Calculated properties

Compound & Space group & System & Functional & Remark & Result \\
\hline
diamond (carbon) & - & Ge_C–O_C pair, charge -1, spin 1/2, about C1 symmetry, nucleus: C with 4 C at 1.53 to 1.55 Å, 2.32 Å from the atom with the most spin & r2SCAN on HSE06 geometries & in a test radical the isotropic part was over 25% off the all-electron value & isotropic HFCC for ¹³C 25.6 MHz; ¹³C anisotropic hyperfine parameter b (A∥ = a + 2b) 2.22 MHz \\
4H-SiC & P63mc & As on Si's site next to Ti on Si's site, 4H polytype, charge 0, spin 1/2, on the hexagonal site of Si and the quasi-cubic site of Si, about Cs symmetry, nucleus: C with 2 Si at 1.86 Å, 1 As at 1.89 Å and 1 Ti at 2.13 Å, 2.13 Å from the atom with the most spin & HSE & - & isotropic HFCC for ¹³C -14.9 MHz; ¹³C anisotropic hyperfine parameter b (A∥ = a + 2b) 0.94 MHz; atomic spin population (Voronoi partitioning) 0.020 electrons; s-orbital spin population in the atom's PAW sphere -0.002 electrons; p-projected spin magnetization within the atom's PAW sphere -0.012 electrons \\
α-aluminium oxide & - & C_Al–Si_Al pair, charge -1, spin 1/2, about C1 symmetry, nucleus: C with 2 O at 1.41 to 1.43 Å and 1 Si at 1.79 Å, part of the defect and with the most spin & HSE & - & isotropic HFCC for ¹³C 449 MHz; ¹³C anisotropic hyperfine parameter b (A∥ = a + 2b) 77.1 MHz; atomic spin population (Voronoi partitioning) 0.708 electrons; s-orbital spin population in the atom's PAW sphere 0.072 electrons; p-projected spin magnetization within the atom's PAW sphere 0.404 electrons \\
α-quartz silicon dioxide & - & C_Si–Zr_Si pair, charge +1, spin 1/2, about C1 symmetry, nucleus: C with 3 O at 1.25 to 1.30 Å, part of the defect, 2.61 Å from the atom with the most spin & PBEsol on HSE06 geometries & - & isotropic HFCC for ¹³C -0.42 MHz; ¹³C anisotropic hyperfine parameter b (A∥ = a + 2b) 0.93 MHz; atomic spin population (Voronoi partitioning) 0.001 electrons \\
hafnium zirconate & Pc & C_O–Si_Hf pair, polar orthorhombic phase, Hf and Zr in alternate (001) planes, charge +1, spin 1/2, on the O site with 2 Hf and 1 Zr at a mean 2.11 Å, about C1 symmetry, nucleus: C with 1 O at 1.44 Å, 1 Si at 1.85 Å and 1 Zr at 2.45 Å, part of the defect and with the most spin & r2SCAN on HSE06 geometries & in a test radical the isotropic part was over 25% off the all-electron value & isotropic HFCC for ¹³C 172 MHz; ¹³C anisotropic hyperfine parameter b (A∥ = a + 2b) 71.8 MHz \\